DFT-PBEsol predicts that germanium(IV) oxide (GeO2) (#141) has a ρ_calc of 5.508 g/cm³, an average distance from each atom to its closest neighbor of 1.878 Å, a lattice parameter a of 3.722 Å, a cell length c of 9.106 Å and an avg. NN distance at the Ge site (6 neighbors) of 1.895 Å. Experiment gives GeO2 (α) a density of 6.239 g/cm³.
DFT-r2SCAN gives SnKP (#186) a ρ_calc of 3.531 g/cm³, an average distance from each atom to its closest neighbor of 2.831 Å, a lattice parameter a of 4.007 Å, a cell length c of 12.77 Å and an avg. NN distance at the P site (3 neighbors) of 2.635 Å.
DFT-r2SCAN predicts that Fe5Nb4Ge (#123) has a ρ_calc of 8.320 g/cm³, an average distance from each atom to its closest neighbor of 2.643 Å, a lattice parameter a of 3.138 Å, a cell length c of 14.67 Å and an avg. NN distance at the Nb site (8 neighbors) of 2.685 Å.
DFT-HSE06 gives TiCuTlS3 (#11) a ρ_calc of 5.492 g/cm³, an average distance from each atom to its closest neighbor of 2.472 Å, a lattice parameter a of 8.178 Å, a lattice parameter b of 3.599 Å, a cell length c of 9.195 Å and a conventional unit cell angle β of 113.0 °.
DFT-r2SCAN gives AlCd3Pd4 (#139) a ρ_calc of 10.07 g/cm³, an average distance from each atom to its closest neighbor of 2.742 Å, a lattice parameter a of 4.292 Å, a cell length c of 14.14 Å and an avg. NN distance at the Cd site (14 neighbors) of 2.976 Å.
DFT-PBEsol predicts that NiPtFe3Cu (#6) has a ρ_calc of 11.25 g/cm³, an average distance from each atom to its closest neighbor of 2.496 Å, a lattice parameter a of 4.407 Å, a lattice parameter b of 2.615 Å, a cell length c of 6.209 Å and a conventional unit cell angle β of 91.25 °.
DFT-r2SCAN predicts that Zn6CTeCl6 (#123) has a ρ_calc of 4.570 g/cm³, an average distance from each atom to its closest neighbor of 2.429 Å, a lattice parameter a of 5.107 Å, a cell length c of 10.37 Å and a mean first-shell distance at the Zn site of 2.519 Å.
DFT-HSE06 gives ZrYSbO6 (#163) a ρ_calc of 5.538 g/cm³, an average distance from each atom to its closest neighbor of 2.036 Å, a lattice parameter a of 5.351 Å and a cell length c of 9.622 Å.
rev-vdW-DF2 predicts that 1T-tantalum disulphide (#164) has a ρ_calc of 7.106 g/cm³, an average distance from each atom to its closest neighbor of 2.475 Å, a lattice parameter a of 3.350 Å, a cell length c of 5.894 Å and an avg. NN distance at the Ta site (6 neighbors) of 2.475 Å. In experiments on TaS2 (P-3m1), the density is 7.1 g/cm³ (1s, pycnometry) and a = 3.346, c = 5.859 Å (1T).
DFT-PBEsol predicts that Al2CoFe (#139) has a ρ_calc of 6.180 g/cm³ and an average distance from each atom to its closest neighbor of 2.451 Å.
DFT-r2SCAN predicts that CuGe2O5 (P-1) has a ρ_calc of 5.798 g/cm³, an average distance from each atom to its closest neighbor of 1.813 Å, a lattice parameter a of 5.135 Å, a lattice parameter b of 5.361 Å, a cell length c of 6.993 Å and an avg. NN distance at the Cu site (8 neighbors) of 2.373 Å.
DFT-PBEsol gives ordered Cu2In0.5Al0.5 (#12) a ρ_calc of 8.185 g/cm³, an average distance from each atom to its closest neighbor of 2.527 Å, a lattice parameter a of 8.927 Å, a lattice parameter b of 3.084 Å, a cell length c of 6.216 Å and a conventional unit cell angle β of 110.1 °.
DFT-HSE06 gives Li5PSe (#123) a ρ_calc of 2.294 g/cm³, an average distance from each atom to its closest neighbor of 2.556 Å, a lattice parameter a of 4.136 Å, a cell length c of 6.121 Å and an avg. NN distance at the Se site (8 neighbors) of 2.534 Å.
DFT-r2SCAN gives Fr3RbNa2BiAs (P3m1) a ρ_calc of 4.891 g/cm³, an average distance from each atom to its closest neighbor of 3.550 Å, a lattice parameter a of 5.612 Å, a cell length c of 13.50 Å and an avg. NN distance at the Fr site (11 neighbors) of 4.090 Å.
DFT-PBEsol gives FeHfSb (#186) a ρ_calc of 11.31 g/cm³, an average distance from each atom to its closest neighbor of 2.599 Å, a lattice parameter a of 4.285 Å, a cell length c of 6.578 Å and an avg. NN distance at the Hf site (14 neighbors) of 3.038 Å.
DFT-PBEsol gives ZnLiNaS2 (#119) a ρ_calc of 2.891 g/cm³, an average distance from each atom to its closest neighbor of 2.534 Å, a lattice parameter a of 3.820 Å, a cell length c of 12.55 Å and an avg. NN distance at the Na site (20 neighbors) of 3.520 Å. In the lab, ZnLiNaS2 (P-3m1) shows a density of 2.885 g/cm³ (calculated from X-ray cell).
DFT-HSE06 gives ZnPb5Se6 (#12) a ρ_calc of 7.860 g/cm³, an average distance from each atom to its closest neighbor of 2.851 Å, a lattice parameter a of 7.449 Å, a lattice parameter b of 12.71 Å, a cell length c of 7.466 Å and a conventional unit cell angle β of 109.7 °.
DFT-r2SCAN gives TiHfAs (#189) a ρ_calc of 9.686 g/cm³, an average distance from each atom to its closest neighbor of 2.652 Å, a lattice parameter a of 6.952 Å, a cell length c of 3.702 Å and an avg. NN distance at the As site (9 neighbors) of 2.716 Å.
DFT-HSE06 predicts that Sr2Lu2O5 (P4/mmm) has a ρ_calc of 6.924 g/cm³, an average distance from each atom to its closest neighbor of 2.272 Å, a lattice parameter a of 4.245 Å, a cell length c of 8.053 Å and a mean first-shell distance at the Sr site of 2.952 Å.
DFT-r2SCAN predicts that InZn2P2 (#139) has a ρ_calc of 5.178 g/cm³, an average distance from each atom to its closest neighbor of 2.607 Å, a lattice parameter a of 3.808 Å, a cell length c of 13.60 Å and an avg. NN distance at the P site (4 neighbors) of 2.438 Å.
DFT-PBEsol gives WTe2F (#166) a ρ_calc of 8.528 g/cm³, an average distance from each atom to its closest neighbor of 2.450 Å, a lattice parameter a of 3.506 Å, a cell length c of 25.14 Å and an avg. NN distance at the W site (6 neighbors) of 2.731 Å.
DFT-PBEsol gives AlNiCoNb (#215) a ρ_calc of 7.654 g/cm³, an average distance from each atom to its closest neighbor of 2.548 Å and a lattice parameter a of 5.907 Å.
DFT-PBEsol predicts that β-cobalt metal (-2% uniaxial strain along [001]) has a ρ_calc of 9.413 g/cm³, an average distance from each atom to its closest neighbor of 2.439 Å, a minimum distance from Co to its nearest neighbors of 2.439 Å, a maximum distance from Co to its first-shell neighbors of 2.473 Å and a mean transverse strain ε_trans of 0.773 %. In the lab, unstrained Co (beta, fcc, Fm-3m) shows a density of 8.72 g/cm³ (x-ray).
rev-vdW-DF2 gives NbSn2Se4Te2 (P3m1) a ρ_calc of 6.368 g/cm³, an average distance from each atom to its closest neighbor of 2.815 Å, a lattice parameter a of 3.819 Å, a cell length c of 18.61 Å and an avg. NN distance at the Sn site (6 neighbors) of 2.824 Å.